Crystal; Space group; Functional; Root mean square atomic displacement (O, ∥ c, 298 K) [Å]; Root-mean-square displacement of oxygen perpendicular to the c axis at 298 K [Å]
TlNdMo2O8; P4/nnc; r2SCAN meta-GGA; 0.113; 0.113